DFT results

With r2SCAN meta-GGA, we obtain for Pd4Sb (P-1) a states at Fermi level with spin-orbit coupling of 0.46 per eV per atom.
With r²SCAN shifted to the HSE06 gap, we obtain for AuAsO4 (C2/c) a refractive index at 589 nm (along b) of 1.86, a refractive index at 589 nm (at 48° from c) of 2.04 and a refractive index at 589 nm (at 42° from a) of 2.14.
With r2SCAN meta-GGA, we obtain for Au$_{2}$CuPt (P4/mmm) a formation energy of -0.04 eV per atom.
With r²SCAN+U, we obtain for NiTi$_{2}$O$_{10}$P$_{2}$ (P2$_{1}$/c) an effective density of valence states at 300 K of 5.5e+20 per cm³, a distance to the next valence band of its spin of 0.00 eV and a distance to the valence top of the other spin of 0.16 eV.
Calculations on Ni$_{2}$CrMo (I4/mmm) with r2SCAN meta-GGA yield a wavelength (dip in reflectance) of 450 nm and a reflectance (dip in reflectance) of 61 %.
With r2SCAN meta-GGA, we obtain for CaIr2Al2 (P4/nmm) a shear modulus of 42.1 GPa, a Young's modulus of 114 GPa, a Poisson ratio of 0.35, a density of 8.81 g/cm³, a hydrostatic bulk modulus of 129 GPa and a universal anisotropy index of 0.17.
Calculations on LaSi2P6 (Cmc21) with r2SCAN meta-GGA yield an electron mass (along c) of 0.79 m_e, an electron mass (along a) of 1.1 m_e and an electron mass (along b) of 4.0 m_e.
Calculations on cubic Cu$_{3}$B$_{7}$O$_{13}$Cl with r²SCAN+U yield a mean Bader basin volume (Cu) of 10.4 Å³, a mean Bader basin volume (B) of 1.1 Å³, a mean Bader basin volume (O) of 11.2 Å³ and a mean Bader basin volume (Cl) of 27.9 Å³.
Calculations on BaSe$_{3}$ (P2$_{1}$2$_{1}$2) with r²SCAN+rVV10 yield a mean Bader charge (Ba) of 1.48 e and a mean Bader charge (Se) of -0.49 e.
Calculations on SnMnAg$_{2}$Te$_{4}$ (Pmn2$_{1}$) with r²SCAN+rVV10 yield a largest spin moment within a sphere of 4.33 μB and a best other order less best altermagnet of -5.9 meV per magnetic atom.
Calculations on InRb$_{2}$HCl$_{6}$ (Cm) with r²SCAN+rVV10 yield a hole mass (at 5° from the normal to the ab plane) of 2.6 m_e, a hole mass (along b) of 4.3 m_e and a hole mass (at 5° from a) of 10 m_e.
Calculations on Ga$_{5}$CoLi (P4/mmm) with r2SCAN meta-GGA yield an interband ε2 (3 eV) of 25 and an interband ε2 (5 eV) of 6.2.
Calculations on Mo$_{2}$InLaO$_{8}$ (P$\bar{3}$m1) with r²SCAN+U yield a quadrupole coupling size (In) of 83.8 MHz, a highest NQR line (In) of 14.0 MHz, a field gradient Vzz (Mo) of 0.121 ×10²¹ V/m², a field gradient's asymmetry (Mo) of 0.00, a quadrupole coupling size (Mo) of 0.064 MHz and a highest NQR line (Mo) of 0.019 MHz.
With r2SCAN meta-GGA, we obtain for Ga$_{3}$Ti$_{2}$Hf$_{3}$ (P6$_{3}$/mcm) a mean Bader basin volume (Hf) of 17.6 Å³, a mean Bader basin volume (Ti) of 11.9 Å³ and a mean Bader basin volume (Ga) of 22.8 Å³.
Calculations on Pd$_{3}$Hf$_{2}$Mg (P4/mmm) with r2SCAN meta-GGA yield an absorption of a small sphere in water (400 to 700 nm) of 30 μm²/μm³ and an absorption of a small sphere in water (700 to 1350 nm) of 5.5 μm²/μm³.
With r²SCAN+rVV10, we obtain for Ba$_{2}$AsP (Cm) a nearest neighbours (As–P) of 2.38 Å and a nearest neighbours (Ba–P) of 3.20 Å.